Computed values

Q: What does r²SCAN give for TlLa(SeO3)2 [C2/c]?
A: The mean Bader charge (Tl) is 0.82 e, the mean Bader charge (La) is 2.28 e, the mean Bader charge (Se) is 2.01 e and the mean Bader charge (O) is -1.19 e.

Q: What does r²SCAN give for Ho₂NiSn₆ [Cmmm]?
A: The mean Bader charge (Ho) is 1.45 e, the mean Bader charge (Ni) is -0.53 e and the mean Bader charge (Sn) is -0.39 e.